Computed values

Calculations on YLu2Sc3Pd6 (space group Immm) ([001] axis strained uniaxially by +1%) with PBEsol yield a V/N of 18.8 Å^3/atom.

With MACE-MPA-0 (machine-learned potential), we obtain for Ta3Mn8Mg (space group P3m1) a minimum optical phonon frequency ω_min at the Γ point (imaginary modes negative) of 60.52 cm^-1.

Calculations on Pd4Ag2AlZn (space group P4/mmm) with rMS-RPBEl yield a V/N of 15.0 Å^3/atom.

Calculations on Hf4ZrMn5 (space group P4/mmm) (ferromagnetic) with r2SCAN yield a magnetization M of 0.28 μB per atom.

With rVV10, we obtain for Pt2S3Te (space group P3m1) a ΔE_f of -0.38 eV/atom.

Calculations on Ni2SSe2 (space group R-3m) (P = 1.5 GPa) with r2SCAN yield an electronic DOS in a window of about ±0.2 eV centered on the Fermi energy of 0.603 states/eV per atom.

With HSEsol, we obtain for Pb3Ti2SnO9 (space group Cm) (-3% uniaxial strain along [001]) a calculated lowest direct bandgap of 3.708 eV.

Calculations on CaMnSb2 (space group P4/nmm) (+3% biaxial strain in the (001) plane) with AM05+U+SOC yield a largest on-site spin moment of 4.424 μB and a maximum magnitude of the site-projected orbital moment of 0.018 μB.

Calculations on Nb3Ta5 (space group P4/mmm) (in the V3Ta5 lattice) with PBEsol (remark: doubtful) yield an extinction coefficient at 589 nm of 3.301.

Calculations on Cs2AgBiCl6 double perovskite (space group Fm-3m) ((001) in-plane biaxial strain of -0.75%) with SCAN+rVV10 yield a calculated lowest direct bandgap of 3.061 eV.

With HSE06, we obtain for AuNi2Sn3 (space group P6_3/mmc) an electronic DOS in a window of about ±0.4 eV centered on the Fermi energy of 0.327 states/eV per atom.

With r2SCAN, we obtain for CsRbSn2O3 (space group R-3m) a median optical transition energy of 5.102 eV.